Task: estimate the hybrid DFT (HSE06) result for a Mg_Si center in 3C-SiC (F-43m) (3C polytype, charge -1, spin 1/2, about C3v symmetry, nucleus: Si with 4 C at 1.86 to 1.89 Å, 1.86 Å from the atom with the most spin, mean of 3 alike) (remark: the isotropic part lacks core polarization).
Answer: weakest principal silicon-29 hyperfine coupling 26.7 MHz, ²⁹Si hyperfine parameter A2 (principal values ordered by magnitude) 27.0 MHz and silicon-29 hyperfine interaction along the principal axis of strongest coupling 28.7 MHz

Q: What does hybrid DFT (HSE06) give for a Cr_Si center in sinoite (Si2N2O) (charge -2, spin 2, about C1 symmetry, nucleus: Si with 1 O at 1.58 Å and 3 N at 1.74 to 1.75 Å, 2.98 Å from the atom with the most spin) (remark: the isotropic part lacks core polarization)?
A: The weakest principal silicon-29 hyperfine coupling is -3.36 MHz, the ²⁹Si hyperfine parameter A2 (principal values ordered by magnitude) is -3.92 MHz and the silicon-29 hyperfine interaction along the principal axis of strongest coupling is -5.23 MHz.

Q: What does hybrid DFT (HSE06) give for Fe on Hf's site in HfSiO4 (I41/amd) (charge -2, spin 2, about D2d symmetry, nucleus: Si with 4 O at 1.60 to 1.64 Å, 3.6 Å from the atom with the most spin, mean of 4 alike) (remark: the isotropic part lacks core polarization)?
A: The weakest principal silicon-29 hyperfine coupling is -2.00 MHz, the ²⁹Si hyperfine parameter A2 (principal values ordered by magnitude) is -2.14 MHz and the silicon-29 hyperfine interaction along the principal axis of strongest coupling is -3.41 MHz.

Task: estimate the hybrid DFT (HSE06) result for Zn on Si's site next to interstitial Cr in diamond cubic Si (Fd-3m) (charge -1, spin 5/2, about C3v symmetry, nucleus: Si with 4 Si at 2.36 Å, 4.53 Å from the atom with the most spin, mean of 3 alike) (remark: the isotropic part lacks core polarization).
Answer: weakest principal silicon-29 hyperfine coupling -3.16 MHz, ²⁹Si hyperfine parameter A2 (principal values ordered by magnitude) -3.33 MHz and silicon-29 hyperfine interaction along the principal axis of strongest coupling -3.77 MHz